Calculated properties

r2SCAN meta-GGA gives NaLiTa<sub>4</sub>Te<sub>3</sub> (Cmcm, orthorhombic) a density of 8.99 g/cm³, an energy above competing phases of 57 meV/atom, a cohesive energy of 5.11 eV/atom and a states at Fermi level of 0.48 per eV per atom.

r2SCAN+U gives KAg<sub>23</sub>Ni<sub>7</sub>AuF<sub>48</sub> (P-1, triclinic) (remark: the magnetic order is undecided) a largest atomic moment of 1.73 μB and a magnetisation of 0.05 T.

DFT-LDA gives the (105) surface of V2Re (I4/mmm) a surface energy of 3.77 J/m².

r2SCAN meta-GGA predicts that Hf3Ge2Nb2N4 (P-6m2) has a formation energy of -1.27 eV per atom.

r2SCAN meta-GGA predicts that VP<sub>2</sub>O<sub>7</sub> (P2<sub>1</sub>2<sub>1</sub>2<sub>1</sub>, orthorhombic) has a density of 2.86 g/cm³, an energy above competing phases of 33 meV/atom and a cohesive energy of 5.53 eV/atom.

r2SCAN meta-GGA gives the (001) surface of BaIr3O6 (Cmcm) (remark: on (001), next to Ba and O) a barrier to splitting gaseous H2 in r2SCAN of 0.58 eV, a barrier to splitting adsorbed H2 in r2SCAN of 0.74 eV and a transition-state energy for splitting H2 in r2SCAN of 0.58 eV.

r2SCAN+rVV10 gives the (100) surface of GeTeS (P21/c) a surface energy of 0.13 J/m².

r2SCAN+rVV10 predicts that PbGaF7 (Imma) has a magnetic moment of 0.00 μB per atom.